Computed values

According to DFT (PBEsol), SrCaSSe (R3m) has a volume of 26 Å³/atom.